amorphous SiO2 structure of typical density obtained via bond-switching moves, reaction Si-O + HBr → Si-Br + H-O of one molecule with one Si-O bond, representative scissile bond of 1.61 Å, attacked Si center 4-fold coordinated by O, departing O 2-fold by Si with a bond angle of 146°
functional: r²SCAN+rVV10
remark: the glass is a bond-switching model; the attacked bond doesn't fully break
ZPE of the transition state minus that of the free gas and the empty glass: 0.09 eV
ΔE_ZPE for the reaction (starting from the free gas and the empty glass): 0.15 eV